Computed values

ZrNbAs in Pnma, No. 62 by r²SCAN => per-atom electron population of the occupied Zr(4d) states 3.1, occupied Zr 4d band center relative to the Fermi level -2.50 eV, per-atom electron population of the occupied Nb(4d) states 4.4, occupied Nb 4d band center relative to the Fermi level -2.49 eV, per-atom electron population of the occupied As(4s) states 1.4, occupied As 4s band center relative to the Fermi level -12.40 eV
C14H14N8NiO2 in P21/c by r²SCAN+rVV10 => per-atom electron population of the occupied Ni(3d) states 8.3, band center ε_3d − E_VBM of occupied Ni states -1.80 eV, per-atom electron population of the occupied C(2p) states 2.6, band center ε_2p − E_VBM of occupied C states -5.50 eV, per-atom electron population of the occupied O(2p) states 4.5, band center ε_2p − E_VBM of occupied O states -4.07 eV
AcZnPuO6 in P312, No. 149 by r²SCAN+U => per-atom electron population of the occupied Pu(6d) states 1.6, band center ε_6d − E_VBM of occupied Pu states -3.64 eV, per-atom electron population of the occupied Pu(5f) states 4.7, band center ε_5f − E_VBM of occupied Pu states -2.02 eV, per-atom electron population of the occupied O(2p) states 4.6, band center ε_2p − E_VBM of occupied O states -2.21 eV
V2OF5 in P1, No. 1 by r²SCAN+U => per-atom electron population of the occupied V(3d) states 2.9, band center ε_3d − E_VBM of occupied V states -3.22 eV, per-atom electron population of the occupied O(2p) states 4.6, band center ε_2p − E_VBM of occupied O states -3.93 eV, per-atom electron population of the occupied F(2p) states 5.6, band center ε_2p − E_VBM of occupied F states -5.06 eV
Zn2(SeO3)F2 in Pnma, No. 62 by r²SCAN => per-atom electron population of the occupied F(2p) states 5.8, band center ε_2p − E_VBM of occupied F states -3.50 eV
Sr2YPd9 in R-3m, No. 166 by r²SCAN => per-atom electron population of the occupied Y(4d) states 1.6, occupied Y 4d band center relative to the Fermi level -2.57 eV, per-atom electron population of the occupied Pd(4d) states 9.4, occupied Pd 4d band center relative to the Fermi level -2.59 eV
KCuZrTe3 in P2_1/m, No. 11 by r²SCAN+rVV10 => per-atom electron population of the occupied K(3p) states 6.0, band center ε_3p − E_VBM of occupied K states -14.66 eV, per-atom electron population of the occupied Cu(3d) states 9.8, band center ε_3d − E_VBM of occupied Cu states -2.73 eV, per-atom electron population of the occupied Zr(4d) states 2.8, band center ε_4d − E_VBM of occupied Zr states -2.98 eV
Th(SeO3)2 (thorium selenite) in P2_1/c, No. 14 by r²SCAN => per-atom electron population of the occupied Th(6d) states 1.4, band center ε_6d − E_VBM of occupied Th states -3.71 eV, per-atom electron population of the occupied Th(5f) states 0.6, band center ε_5f − E_VBM of occupied Th states -2.37 eV, per-atom electron population of the occupied Se(4p) states 2.1, band center ε_4p − E_VBM of occupied Se states -4.72 eV
Ti2Ir in I4/mmm, No. 139 by r²SCAN => per-atom electron population of the occupied Ti(3d) states 2.9, occupied Ti 3d band center relative to the Fermi level -1.78 eV, per-atom electron population of the occupied Ir(5d) states 8.0, occupied Ir 5d band center relative to the Fermi level -3.68 eV
C18H12Cl2N2O4 in P-1, No. 2 by r²SCAN+rVV10 => per-atom electron population of the occupied C(2p) states 2.4, band center ε_2p − E_VBM of occupied C states -5.98 eV, per-atom electron population of the occupied H(1s) states 0.6, band center ε_1s − E_VBM of occupied H states -7.11 eV, per-atom electron population of the occupied O(2p) states 4.6, band center ε_2p − E_VBM of occupied O states -3.71 eV
C15HClF10N2O2 in Cmc2_1, No. 36 by r²SCAN+rVV10 => per-atom electron population of the occupied N(2p) states 3.1, band center ε_2p − E_VBM of occupied N states -5.29 eV, per-atom electron population of the occupied Cl(3p) states 5.1, band center ε_3p − E_VBM of occupied Cl states -2.02 eV, per-atom electron population of the occupied F(2p) states 5.2, band center ε_2p − E_VBM of occupied F states -5.90 eV
YZnInS3 in Cmcm, No. 63 by r²SCAN => per-atom electron population of the occupied Y(4d) states 1.8, per-atom electron population of the occupied Zn(3d) states 10, band center ε_3d − E_VBM of occupied Zn states -7.01 eV, per-atom electron population of the occupied In(5s) states 1.9, band center ε_5s − E_VBM of occupied In states -2.86 eV, per-atom electron population of the occupied In(5p) states 0.8
La2IrSn8 in P4/mmm, No. 123 by r²SCAN => per-atom electron population of the occupied La(5d) states 2.4, occupied La 5d band center relative to the Fermi level -3.19 eV, per-atom electron population of the occupied La(4f) states 0.3, occupied La 4f band center relative to the Fermi level -1.30 eV, per-atom electron population of the occupied Ir(5d) states 8.2, occupied Ir 5d band center relative to the Fermi level -3.24 eV
Ti3NbIn in Cmcm, No. 63 by r²SCAN => per-atom electron population of the occupied Ti(3d) states 2.9, occupied Ti 3d band center relative to the Fermi level -1.28 eV, per-atom electron population of the occupied Nb(4d) states 4.5, occupied Nb 4d band center relative to the Fermi level -1.58 eV, per-atom electron population of the occupied In(5s) states 1.2, occupied In 5s band center relative to the Fermi level -6.21 eV
Y6CP2Te3 in C2/m, No. 12 by r²SCAN => per-atom electron population of the occupied Y(4d) states 2.0, per-atom electron population of the occupied C(2p) states 3.4, occupied C 2p band center relative to the Fermi level -2.26 eV, per-atom electron population of the occupied P(3p) states 4.0, occupied P 3p band center relative to the Fermi level -3.25 eV, per-atom electron population of the occupied Te(5s) states 1.6
Na4ThMo4O16 in I4_1/a, No. 88 by r²SCAN => per-atom electron population of the occupied Th(6d) states 1.3, band center ε_6d − E_VBM of occupied Th states -3.03 eV, per-atom electron population of the occupied Th(5f) states 0.6, band center ε_5f − E_VBM of occupied Th states -1.83 eV, per-atom electron population of the occupied Mo(4d) states 3.4, band center ε_4d − E_VBM of occupied Mo states -3.40 eV
NiRh6Pt5 in Immm by r²SCAN => per-atom electron population of the occupied Ni(3d) states 8.6, occupied Ni 3d band center relative to the Fermi level -2.33 eV, per-atom electron population of the occupied Rh(4d) states 8.2, occupied Rh 4d band center relative to the Fermi level -2.83 eV, per-atom electron population of the occupied Pt(5d) states 8.8, occupied Pt 5d band center relative to the Fermi level -3.87 eV
MgZr5Co6 in Immm, No. 71 by r²SCAN => per-atom electron population of the occupied Zr(4d) states 3.2, occupied Zr 4d band center relative to the Fermi level -2.39 eV, per-atom electron population of the occupied Co(3d) states 7.8, occupied Co 3d band center relative to the Fermi level -2.18 eV
BaSi6ON8 in Imm2, No. 44 by r²SCAN => per-atom electron population of the occupied N(2p) states 4.6, band center ε_2p − E_VBM of occupied N states -3.46 eV
ThNiSiH in P3m1 by r²SCAN => per-atom electron population of the occupied Th(6d) states 2.8, occupied Th 6d band center relative to the Fermi level -2.94 eV, per-atom electron population of the occupied Th(5f) states 0.6, occupied Th 5f band center relative to the Fermi level -1.71 eV, per-atom electron population of the occupied Ni(3d) states 8.8, occupied Ni 3d band center relative to the Fermi level -2.03 eV
La2NiNpS5 in Cmc21 by r²SCAN => per-atom electron population of the occupied Np(5f) states 4.1, occupied Np 5f band center relative to the Fermi level -0.83 eV, per-atom electron population of the occupied S(3p) states 4.6, occupied S 3p band center relative to the Fermi level -3.73 eV
CeIn2PuSe4 in P2/m, No. 10 by r²SCAN+rVV10 => per-atom electron population of the occupied Ce(5d) states 1.8, per-atom electron population of the occupied Ce(4f) states 1.2, band center ε_4f − E_VBM of occupied Ce states -0.17 eV, per-atom electron population of the occupied In(5s) states 1.9, band center ε_5s − E_VBM of occupied In states -3.45 eV, per-atom electron population of the occupied In(5p) states 0.9
NaInNpS4 in Imma, No. 74 by r²SCAN+rVV10 => per-atom electron population of the occupied S(3p) states 4.6, band center ε_3p − E_VBM of occupied S states -1.92 eV
Ba8AuO2 in C2/m, No. 12 by r²SCAN+rVV10 => per-atom electron population of the occupied Ba(5p) states 5.9, occupied Ba 5p band center relative to the Fermi level -14.35 eV, per-atom electron population of the occupied Au(5d) states 9.8, occupied Au 5d band center relative to the Fermi level -4.86 eV, per-atom electron population of the occupied O(2p) states 5.3, occupied O 2p band center relative to the Fermi level -3.86 eV